[rev-vdW-DF2//r²SCAN+rVV10] clean W(110), reaction [C4H9S]* + HfCpCl3 → Cl* + [C4H9S]Hf(C5H5)Cl2 (HfCpCl3 = trichloro(cyclopentadienyl)hafnium) at a full inhibitor layer of butanethiol (bound by BuSH → C4H9S* + ½ H2; 6.1 per nm²), 1.48 nm² periodic slab model (remark: not checked against measurements; an inhibitor lifts off the surface, over an unknown barrier; includes a rearrangement of the surface; the top may be a constrained point on the way into the layer): apparent barrier (transition state vs. separated reactants) = 2.47 eV
[optB88-vdW//r²SCAN+rVV10] bare Ru(0001), reaction Ru(tmm)(CO)3 → C7H5O3Ru* + H* (by C-H scission; Ru(tmm)(CO)3 = tricarbonyl(trimethylenemethane)ruthenium) at a full inhibitor layer of 1-octanethiol (bound by OctSH → C8H17S* + ½ H2; 5.7 per nm²), less one molecule per cell,, 1.57 nm² cell (remark: not checked against measurements; a higher saddle may lie on the way; the inhibitors move aside, over an unknown barrier; the reference layer relaxed to a lower form; the top may be a constrained point on the way into the layer): apparent barrier (transition state vs. separated reactants) = 0.93 eV, change in transition-state energy on inhibition, inhibited minus uninhibited, most favourable site on each surface = 3.65 eV
[r²SCAN+rVV10] amorphous SiO2 with 4.1 OH per 100 Å² of surface, reaction O-[C5H10F3Si]* + MoO2Cl2 → O-MoOCl2(O[C5H10F3Si])* at a full inhibitor layer of (dimethylamino)dimethyl(3,3,3-trifluoropropyl)silane (bound by SiMe2(C2H4CF3)(NMe2) + H* → SiC5H10F3* + C2H7N; 2.1 per nm²), less one molecule per cell,, 1.45 nm² periodic slab model (remark: not checked against measurements; one patch of a glass that a learned potential made; the slab has a lower form): apparent barrier (transition state vs. separated reactants) = 0.87 eV, activation energy from the adsorbed state = 1.65 eV, adsorbed-product state energy with respect to the isolated reactants = -0.60 eV
[optB88-vdW//r²SCAN+rVV10] bare Cu(111), reaction Ir(MeCp)(chd) → C12H14Ir* + H* (by C-H scission; Ir(MeCp)(chd) = (1,3-cyclohexadiene)(methylcyclopentadienyl)iridium) at a full inhibitor layer of aniline (bound by aniline → C6H6N* + ½ H2; 5.4 per nm²), 1.48 nm² cell (remark: not checked against measurements; a surface atom is drawn up, over an unknown barrier; from a constrained structure, not a true saddle): apparent barrier (transition state vs. separated reactants) = 2.20 eV, activation energy from the adsorbed state = 2.85 eV, change in transition-state energy on inhibition, inhibited minus uninhibited, most favourable site on each surface = 1.82 eV
[optB88-vdW//r²SCAN+rVV10] bare TiN(100), reaction RuO4 → RuO3* + O* at a full inhibitor layer of benzaldehyde (bound by benzaldehyde → benzaldehyde*; 2.2 per nm²), less one molecule per cell,, 1.78 nm² cell (remark: not checked against measurements; from a constrained structure, not a true saddle; its electronic state is in doubt): apparent barrier (transition state vs. separated reactants) = -6.14 eV, change in transition-state energy on inhibition, inhibited minus uninhibited, most favourable site on each surface = -0.07 eV
[optB88-vdW//r²SCAN+rVV10] amorphous HfO2 with 6.7 OH per 100 Å² of surface, reaction O-H* + InCp → O-In* + CpH (InCp = (cyclopentadienyl)indium) at a full inhibitor layer of (dimethylamino)trimethylsilane (bound by SiMe3(NMe2) + H* → SiC3H9* + C2H7N; 2.5 per nm²), less one molecule per cell,, 1.19 nm² periodic slab model (remark: not checked against measurements; one patch of a glass that a learned potential made): apparent barrier (transition state vs. separated reactants) = -0.12 eV, activation energy from the adsorbed state = 0.75 eV, change in transition-state energy on inhibition, inhibited minus uninhibited, most favourable site on each surface = 0.02 eV, adsorbed-product state energy with respect to the isolated reactants = -0.79 eV, E(separated products) − E(separated reactants) = -0.22 eV
[HSE06-D3(BJ)//r²SCAN+rVV10] amorphous Si3N4 with surface densities of 4.3 NH2 and 4.3 NH per nm², reaction N-H* + Ru(tmm)(CO)3 → N-Ru(CO)3(tmm·H)* (Ru(tmm)(CO)3 = tricarbonyl(trimethylenemethane)ruthenium) at a full inhibitor layer of pinacolborane (bound by HBpin + H* → BC6H12O2* + H2; 1.7 per nm²), less one molecule per cell,, 1.16 nm² periodic slab model (remark: not checked against measurements; its edge-sharing tetrahedra may be unusually reactive; one patch of a glass that a learned potential made; the slab has a lower form): apparent barrier (transition state vs. separated reactants) = 0.38 eV, activation energy from the adsorbed state = 1.26 eV, change in transition-state energy on inhibition, inhibited minus uninhibited, most favourable site on each surface = 0.03 eV, adsorbed-product state energy with respect to the isolated reactants = -0.14 eV
[optB88-vdW//r²SCAN+rVV10] bare Mo(110), reaction MoF6 → MoF4* + F* + F* at a full inhibitor layer of pyridine (bound by pyridine → C5H4N* + ½ H2; 4.6 per nm²), 1.54 nm² cell (remark: not checked against measurements; the inhibitors move aside, over an unknown barrier; the top may be a constrained point on the way into the layer): apparent barrier (transition state vs. separated reactants) = -1.39 eV